1. strontium trisulfide (space group P-42$_{1}$m), vacancy on the S sublattice (VS), atomic position 4e: 0.18, 0.68, 0.47: hybrid DFT (HSE06) (remark: further charges may be stable) trap level E$_{t}$ − E$_{v}$ (0/+) 0.31 eV, trap depth E$_{c}$ − E$_{t}$ (0/+) 2.28 eV, trap level E$_{t}$ − E$_{v}$ (-/0) 2.40 eV, trap depth E$_{c}$ − E$_{t}$ (-/0) 0.19 eV